Calculated properties

formula & symmetry & system & functional & remark & highest Γ-point phonon frequency [cm^-1] \\
\hline
ScAl2N3 & Imm2 & - & DFT (r2SCAN) & without LO-TO splitting & 697 \\
FeNi2Ag & R-3m & - & PET-OMat-S (machine-learned potential) & without LO-TO splitting & 288 \\
Cd4ZnSTe4 & R3m & -1.5% biaxial strain in the (11-20) plane, other dimensions held & DFT (r2SCAN) & without LO-TO splitting & 280 \\
Ca2BeN2 & I4/mmm & same cell size and shape as Sr2BeN2 & DFT (PBEsol) & without LO-TO splitting & 1080 \\
LiYS2 & I41/amd & +1.6% biaxial strain in the (001) plane & DFT (PBEsol) & without LO-TO splitting & 271 \\
PdIrGe2 & Pmc2_1 & - & SevenNet-l3i5 (machine-learned potential) & without LO-TO splitting & 212 \\
MgAgSb & P63mc & - & DFT (PBEsol) & without LO-TO splitting & 199 \\
Ta3Nb3As3Sb2P & C2 & pressure: 6 GPa & vdW-DF2 & without LO-TO splitting & 335 \\
Sr2OPo & P4/nmm & - & r2SCAN+D4 & without LO-TO splitting & 387 \\
NaAcPH & P4/nmm & - & SevenNet-0 (machine-learned potential) & without LO-TO splitting & 967 \\
Ba2InO3F & P4/nmm & - & DFT (r2SCAN) & without LO-TO splitting & 583 \\
Sr2Ag & Pnnm & pressure: 2 GPa & DFT (r2SCAN) & without LO-TO splitting & 142 \\